Calculated properties

crystal, case, theory, remark, 0 K thermochemical limit for the reaction [eV]
the gas-phase dissociative electron attachment e⁻ + 2-C5F8 → C2F5⁻ + CF3CC, parent molecule: octafluoro-2-pentyne, B2GP-PLYP-D3(BJ)//ωB97X-D3(BJ), not checked against measurements, 3.50
"dissociative electron ionisation of an isolated CFCl2I molecule giving neutral CFCl2, I⁺ and 2 outgoing electrons", -, r²SCAN-D4//ωB97X-D3(BJ), -, 12.08
gas-phase dissociative ionization e⁻ + TeHMe → TeMe⁺ + H + 2 e⁻, -, B2GP-PLYP-D3(BJ)//ωB97X-D3(BJ), not checked against measurements, 10.89
dissociative electron attachment to gas-phase GeFBr3 yielding F⁻ and GeBr3, -, ωB97M-V//ωB97X-D3(BJ), not checked against measurements, 1.59
dissociative electron attachment to gas-phase TiOI2 yielding O⁻ and TiI2, -, ωB97M-V//ωB97X-D3(BJ), "not checked against measurements; unsure, as CCSD(T) disagrees", 4.68
neutral loss of SH on electron ionization of gaseous MgCl(SH) (products: MgCl⁺ + SH + 2 e⁻), -, ωB97M-V//ωB97X-D3(BJ), not checked against measurements, 11.22
the gas-phase dissociative ionization e⁻ + PtBr2(CO)2 → PtBr(CO)2 + Br⁺ + 2 e⁻, -, B2GP-PLYP-D3(BJ)//ωB97X-D3(BJ), not checked against measurements, 14.59
"dissociative electron ionisation of an isolated MoO(OH)2 molecule giving neutral Mo(OH)2, O⁺ and 2 outgoing electrons", -, ωB97M-V//ωB97X-D3(BJ), not checked against measurements; a ground state's spin is unsure, 20.42
CoBr⁺ + Br + 2e⁻ channel in electron ionization of gaseous CoBr2, -, PBE0-D3(BJ)//ωB97X-D3(BJ), not checked against measurements, 12.10
gas-phase dissociative electron attachment e⁻ + Mo(NtBu)F2 → Mo(NtBu)F⁻ + F, -, PBE0-D3(BJ)//ωB97X-D3(BJ), not checked against measurements, 4.35
gas-phase dissociative ionization e⁻ + BH2(NHtBu) → BH2 + NHtBu⁺ (rearranged) + 2 e⁻, -, B2GP-PLYP-D3(BJ)//ωB97X-D3(BJ), not checked against measurements, 10.70
gas-phase ion-pair formation e⁻ + Htriaz → (CH3)2CHNNNH⁻ + iPr⁺ + e⁻, "parent molecule: 1,3-diisopropyltriazene", PBE0-D3(BJ)//ωB97X-D3(BJ), not checked against measurements, 8.73
Mo(CO)5⁻ formation by electron attachment to gas-phase MoH(CO)5 with loss of a neutral hydrogen atom, -, PBE0-D3(BJ)//ωB97X-D3(BJ), not checked against measurements, -0.51
GeBr⁻ formation by electron attachment to gas-phase GeHBr with loss of a neutral hydrogen atom, -, r²SCAN-D4//ωB97X-D3(BJ), not checked against measurements, 1.22
gas-phase ion-pair formation e⁻ + GaMe3(SMe2) → GaMe3⁻ + Me2S⁺ + e⁻, -, r²SCAN-D4//ωB97X-D3(BJ), not checked against measurements, 9.02
the gas-phase ion-pair formation e⁻ + Y(SH)2 → Y(SH)⁺ + SH⁻ + e⁻, -, r²SCAN-D4//ωB97X-D3(BJ), not checked against measurements, 7.65
formation of the Ir(PF3)2⁺/H⁻ ion pair in electron collisions with free IrH(PF3)2 molecules, -, B2GP-PLYP-D3(BJ)//ωB97X-D3(BJ), not checked against measurements, 10.18
gas-phase dissociative ionization e⁻ + Ru(dmbd)(CO)2 → Ru(dmbd)(CO)⁺ + CO + 2 e⁻, "dmbd: 2,3-dimethylbutadiene", r²SCAN-D4//ωB97X-D3(BJ), not checked against measurements, 8.94
gas-phase dissociative electron attachment e⁻ + borazine → H5B3N3⁻ (SMILES [B]1NBNBN1) + H, -, PBE0-D3(BJ)//ωB97X-D3(BJ), not checked against measurements, 4.34
gas-phase dissociative electron attachment e⁻ + CF3CF2CH3 → CF3CF2CH2⁻ (much stretched) + H, "parent molecule: 1,1,1,2,2-pentafluoropropane", PBE0-D3(BJ)//ωB97X-D3(BJ), not checked against measurements, 2.74
CrOF3⁺ + F + 2e⁻ channel in electron ionization of gaseous CrOF4, -, ωB97M-V//ωB97X-D3(BJ), not checked against measurements, 12.92
the gas-phase ion-pair formation e⁻ + HMe-amd → CH3NHCNCH3⁺ + CH3⁻ + e⁻, "parent molecule: N,N'-dimethylacetamidine", r²SCAN-D4//ωB97X-D3(BJ), not checked against measurements, 9.43
gas-phase ion-pair formation e⁻ + SiMe2(NEtMe) → SiMe2⁻ + NEtMe⁺ (rearranged) + e⁻, -, CCSD(T)//ωB97X-D3(BJ), not checked against measurements, 7.66
the gas-phase dissociative electron attachment e⁻ + Si(NMe2)(OEt) → Si(OEt)⁻ + NMe2, -, ωB97M-V//ωB97X-D3(BJ), not checked against measurements, 3.65
dissociative ionization of gaseous Co(SiCl3)(CO)3 by electron impact to give Co(CO)3 + SiCl3⁺ + 2 e⁻, -, B2GP-PLYP-D3(BJ)//ωB97X-D3(BJ), not checked against measurements; the double hybrid and the other functionals disagree; spin-contaminated, 11.77
"F⁻ formation from gaseous CF3CH=CHCF3 by electron-induced ion-pair dissociation, leaving CF3CHCHCF2⁺", "parent molecule: (E)-1,1,1,4,4,4-hexafluoro-2-butene", ωB97M-V//ωB97X-D3(BJ), not checked against measurements, 9.66
gas-phase ion-pair formation e⁻ + Te(NMe2)2 → Te(NMe2)⁺ + NMe2⁻ + e⁻, -, B2GP-PLYP-D3(BJ)//ωB97X-D3(BJ), not checked against measurements, 8.69
OsF5⁺ + F + 2e⁻ channel in electron ionization of gaseous OsF6, -, PBE0-D3(BJ)//ωB97X-D3(BJ), not checked against measurements, 14.47
gas-phase dissociative ionization e⁻ + GaMe2(nBu) → GaMe2⁺ + nBu + 2 e⁻, -, r²SCAN-D4//ωB97X-D3(BJ), not checked against measurements, 8.81
OsO2F⁻ formation by electron attachment to gas-phase OsO3F with loss of a neutral oxygen atom, -, PBE0-D3(BJ)//ωB97X-D3(BJ), not checked against measurements, 1.35
dissociative electron attachment to gas-phase GaF3(CO) giving GaF2(CO)⁻ (a weakly bound complex of fragments) + F, -, B2GP-PLYP-D3(BJ)//ωB97X-D3(BJ), not checked against measurements, 2.68
the gas-phase dissociative ionization e⁻ + BF2I → BF2 + I⁺ + 2 e⁻, -, ωB97M-V//ωB97X-D3(BJ), not checked against measurements, 13.85